Q: What does DFT-LDA give for YAlIn2F8 in P-1 (remark: doubtful)?
A: The directionally averaged hole effective mass (harmonic mean) is 0.987 m_0.

Task: estimate the DFT (PBEsol) result for Mg4ZnHgO6 in C2/m (remark: doubtful).
Answer: directionally averaged hole effective mass (harmonic mean) 1.326 m_0

Task: estimate the r2SCAN meta-GGA result for MgBeZn4Te6 in P3m1.
Answer: directionally averaged hole effective mass (harmonic mean) 0.310 m_0

Q: What does OFR2 give for orthorhombic Cu2S2Se2SiZn in Fmm2, #42?
A: The directionally averaged hole effective mass (harmonic mean) is 0.416 m_0.

Task: estimate the TPSS result for monoclinic Al2ClCuSe3 in Cm, #8 (remark: doubtful).
Answer: directionally averaged hole effective mass (harmonic mean) 0.949 m_0

Task: estimate the HLE17 result for monoclinic K2S4SbSc in P2/m, #10 (remark: doubtful).
Answer: directionally averaged hole effective mass (harmonic mean) 0.782 m_0

Task: estimate the DFT (PBEsol) result for trigonal KLiO2Zn in P3m1, #156.
Answer: directionally averaged hole effective mass (harmonic mean) 1.157 m_0, Voigt–Reuss–Hill shear modulus 44.96 GPa, Young's modulus E in the Hill approximation 112.9 GPa, C11 136.6 GPa and C12 50.40 GPa

Task: estimate the SCAN result for rhombohedral InKS2 in R3m, #160 (remark: doubtful).
Answer: directionally averaged hole effective mass (harmonic mean) 0.834 m_0

Q: What does mBJ give for trigonal BaO8Sb2Zr in P-3m1, #164 (remark: doubtful)?
A: The directionally averaged hole effective mass (harmonic mean) is 3.140 m_0.

Task: estimate the vdW-DF2 result for BeCdZn2S4 in Amm2.
Answer: directionally averaged hole effective mass (harmonic mean) 0.447 m_0

Task: estimate the DFT-LDA result for trigonal Ca2Cl2Te in P-3m1, #164.
Answer: directionally averaged hole effective mass (harmonic mean) 0.571 m_0, Voigt–Reuss–Hill shear modulus 21.14 GPa, Young's modulus E in the Hill approximation 55.60 GPa, C11 70.82 GPa and C12 36.66 GPa

Task: estimate the r2SCAN meta-GGA result for triclinic GaInMgS2Te2 in P1, #1.
Answer: directionally averaged hole effective mass (harmonic mean) 0.415 m_0